Calculated properties

Crystal, Symmetry, System, Theory, Remark, Result, expt.
Cu, Fm-3m, -, DFT-PBE, -, average DOS within approximately ±0.2 eV of the Fermi level 0.308 states/eV per atom; Fermi-surface average of vF 10.78 10⁵ m/s; Hill-averaged shear modulus GH 51.24 GPa; Hill-averaged Young's modulus 137.1 GPa; C11 176.6 GPa; C12 123.3 GPa, "shear modulus = 46 GPa (fcc), Young's modulus = 129.8 GPa (fcc), C11 = 169 GPa (cubic, single crystal, 298 K, adiabatic), C12 = 123 GPa (fcc, single crystal, 298 K)"
CuZn3O4, C2/m, -1.5% biaxial strain in the (001) plane, DFT-PBE, -, average DOS within approximately ±0.2 eV of the Fermi level 0.084 states/eV per atom; spin polarization P close to the Fermi level 0.25 %; largest atomic spin magnetic moment 0.554 μB, -
FeAg5O4, "Aea2, no. 41", -, PBE+U, -, formation energy from the elements -0.5 eV per atom, -
GeSi8C3, Cm, +2% uniaxial strain along [001], DFT-PBE, -, maximum distance from C to its first-shell neighbors 2.007 Å, -
NbSe2, -, "ultrathin sheet, biaxial in-plane strain ε = +0.5%", PET-MAD-S 1.6 (machine-learned potential), -, E_strain 0.518 meV per atom; avg. in-plane σ2D (tension > 0) 0.466 N/m, -
FeCo3, "C2/m, no. 12", -, EAM (force field), without LO-TO splitting, highest optical phonon frequency at Γ 307 1/cm, -
WMo2Si6, C222, -, DFT-PBE, doubtful: it includes the strain energy of another functional's geometry, formation energy from the elements -0.4 eV per atom, -
Al2AsSb, P-4m2, -, MACE-MPA-0 (machine-learned potential), -, "C44 38.30 GPa; ν_VRH 0.297; hardness (Vickers, empirical estimate) 4.272 GPa; longitudinal acoustic velocity (polycrystalline average) 4.982 km s⁻¹; S-wave velocity of the polycrystalline material 2.677 km s⁻¹; elastic-constant Debye temperature TD 299.0 K", -
CoScBC, "P4mm, no. 99", -, DFT-PBEsol, -, volume per atom 10 Å3/atom, -
MnCo, "R-3m, no. 166", -, DFT-PBE, -, Fermi-surface average of vF 3.249 10⁵ m/s, -
AgSO3, P21/m, -, LDA+U, -, directional harmonic mean hole mass ⟨1/mh*⟩⁻¹ 2.341 mₑ, -
Ga7Fe4V4, "I4/mmm, no. 139", -, DFT-PBE, -, volume per atom 14 Å3/atom, -
ZnCdMgO3, "P3m1, no. 156", biaxially strained by +2% in the (11-20) plane, GW (G0W0@PBE), -, calculated band-gap energy 2.1 eV, -
YGaIn2N4, "Pm, no. 6", under an applied pressure of 1.5 GPa, DFT-r2SCAN, -, volume per atom 15 Å3/atom, -
CoSbO4, "I-4m2, no. 119", biaxially strained by +1.6% in the (100) plane, DFT (LDA), -, calculated band-gap energy 0.0 eV, -
PbGe3Si2N8, Pm, -, MACE-MPA-0 (machine-learned potential), -, formation energy from the elements -0.2 eV per atom, -
GeSn3O4, -, ultrathin sheet, DFT-PBE, -, average distance from each atom to its closest neighbor 2.134 Å; out-of-plane distance between the outermost atoms 2.361 Å; unit-cell edge length a 4.137 Å; unit-cell parameter b 6.914 Å; average distance from the Ge site to its 4 nearest neighbors 2.118 Å, -
Mg3H4O5, "P-3m1, no. 164", under uniaxial strain of +1.6% in the [1-100] direction, PBEsol+D3, -, directional harmonic mean hole mass ⟨1/mh*⟩⁻¹ 1.186 mₑ, -
B2TaNbO8, "I-4m2, no. 119", under uniaxial strain of +2% in the [110] direction, HSE06@PBE, -, calculated min. direct gap 5.170 eV, -
TiSn2Ba3O9, "P4/mmm, no. 123", -, BLYP, -, electron band mass 0.23 mₑ, -
CdSc2S4, I-4, -, DFT-r2SCAN, -, formation energy from the elements -1.6 eV per atom, -
MgZnO2, R3m, +1.6% biaxial strain in the (0001) plane, DFT-PBE, without LO-TO splitting, highest optical phonon frequency at Γ 518 1/cm, -
IF3, "Cmc21, no. 36", -, revTPSS, -, directional harmonic mean hole mass ⟨1/mh*⟩⁻¹ 1.448 mₑ, -
AlBiTiScO6, "R3, no. 146", biaxially strained by -1.6% in the (0001) plane, DFT-PBEsol, -, magnetic moment per atom 0.1 Bohr magnetons per atom, -